DFT results

With vdW-DF, we obtain for a film with its surfaces parallel to the (001) planes of MoNiB<sub>2</sub> (thickness t ≈ 13 Å (ordered-cell indices), Co substitution at the outermost Ni sites) a net moment of 0.00 μB per atom.
With DFT (r2SCAN), we obtain for neutral antisite Y on the Bi sublattice in half-Heusler yttrium palladium bismuthide (space group F-43m) (24-atom simulation cell) a theoretical gap between filled and empty levels of 0.000 eV.
Calculations on the (110) surface of orthorhombic CdZnTe<sub>2</sub> (space group Pmc2<sub>1</sub>) (3.8 Å thin film) with DFT (r2SCAN) yield an ionization potential of 5.61 eV.
With hybrid DFT (HSE06), we obtain for a Hf dopant on a Ba site in rhombohedral Ba<sub>2</sub>LaTaO<sub>6</sub> (space group R-3) (x_Hf = 12.5%) a lattice constant a of 6.127 Å, a lattice constant c of 14.56 Å, a mean distance from the doped site to its 3 nearest neighbours of 2.159 Å and a change in volume per atom of -2.024 %.
With DFT-PBEsol, we obtain for tetragonal CaMg<sub>4</sub>Pd<sub>2</sub> (space group P4<sub>2</sub>/mnm) an energy of formation of -0.44 eV per atom.
With DFT-PBEsol, we obtain for the (110) surface of cubic ScRuNiZn (space group F-43m) (8.6 Å thin film) a work function of 4.00 eV.
With r²SCAN+SOC, we obtain for a Pb dopant on a Ga site (5-fold site) in orthorhombic La<sub>2</sub>Pt<sub>4</sub>NiGa<sub>3</sub> (space group C222) (sublattice concentration 1/9) a density of states within about 0.4 eV of the Fermi level of 0.583 states/eV per atom.
With DFT-PBEsol, we obtain for the (10-11) surface of rhombohedral Y<sub>4</sub>Ir<sub>2</sub>Pd (space group R-3m) (8.2 Å thin film) a work function of 2.80 eV.
With OFR2, we obtain for rhombohedral Pd<sub>3</sub>AuBi<sub>2</sub>Sb<sub>6</sub> (space group R-3) (remark: doubtful: it includes the strain energy of another functional's geometry) an energy of formation of -0.25 eV per atom.
Calculations on the (010) surface of monoclinic Cd<sub>3</sub>SSe<sub>2</sub> (space group Cc) (12.7 Å thin film) with hybrid DFT (HSE06) yield a surface energy of 0.35 J/m².
Calculations on the (100) surface of orthorhombic BaMg<sub>2</sub>O<sub>3</sub> (space group Immm) (7.1 Å thin film) with DFT (r2SCAN) yield a theoretical band gap of 3.19 eV.
Calculations on trigonal PdNiAgIn<sub>2</sub> (space group P3m1) with WC yield a density of states within about 0.4 eV of the Fermi level of 0.507 states/eV per atom.
Calculations on the (010) surface of monoclinic Cs<sub>2</sub>Cd<sub>2</sub>SnTe<sub>4</sub> (space group C2/m) (4.6 Å thin film) with hybrid DFT (HSE06) yield a surface energy of 0.20 J/m².
With r²SCAN+rVV10, we obtain for monoclinic PdV<sub>2</sub>Te<sub>6</sub> (space group C2/m) (remark: doubtful: it includes the strain energy of another functional's geometry) an energy of formation of -0.41 eV per atom.
Calculations on I substituting for Te in NaGaTe2 (space group I-42d) (1 in 16) with DFT (LDA) (remark: doubtful: the moment doesn't fit the electron count, so bands are partly filled on this k-mesh) yield a net spin moment of the cell of 0.750 μB and a largest spin moment on one atom of 0.134 μB.
Calculations on an As dopant on a P site in hexagonal RbAlPH (space group P6<sub>3</sub>mc) (sublattice concentration 1/18) with DFT-PBEsol yield a substitution energy of 0.13 eV.
Calculations on Sb substituting for As in Sc4GeAsTe2 (space group P2/m) (1 in 4) with BEEF-vdW (remark: doubtful: it includes the strain energy of another functional's geometry) yield a substitution energy of 1.07 eV.
With DFT (LDA), we obtain for a neutral V_Cl center in Ag2RhCl6 (space group R-3) (36-atom host supercell) a density of states within about 0.4 eV of the Fermi level of 0.711 states/eV per atom.
With DFT (r2SCAN), we obtain for the (110) surface of VPdAu (space group I4mm) (3.9 Å film) (remark: doubtful) a largest spin moment on one atom of 2.390 μB.
With DFT (r2SCAN), we obtain for monoclinic Cs<sub>4</sub>RhO<sub>4</sub> (space group C2/m) a lattice constant a of 10.38 Å, a lattice constant b of 6.720 Å, a lattice constant c of 6.685 Å, a density of 5.245 g/cm³, a mean distance to the nearest neighbour of 2.381 Å and a β of the conventional cell of 108.4 °.
Calculations on the (010) surface of monoclinic La<sub>2</sub>FeCoCGe<sub>2</sub> (space group Cm) (8.0 Å thin film) with hybrid DFT (HSE06) yield a work function of 3.81 eV.
Calculations on S substituting for O (site 2 of 2) in fergusonite LaNbO4 (space group C2/c) (1 in 16) with MACE-MPA-0 (machine-learned potential) yield a substitution energy of 3.64 eV.
Calculations on a S dopant on a P site (site 2 of 4) in monoclinic InGa<sub>3</sub>P<sub>3</sub>As (space group Cm) (sublattice concentration 1/12) with hybrid DFT (HSE06) yield a theoretical widest gap near the Fermi level of 1.665 eV and a theoretical gap between filled and empty levels of 0.000 eV.
With DFT (r2SCAN), we obtain for a Hf dopant on a W site in tetragonal Ta<sub>3</sub>W (space group P4/mmm) (sublattice concentration 1/8) a density of states within about 0.4 eV of the Fermi level of 1.071 states/eV per atom.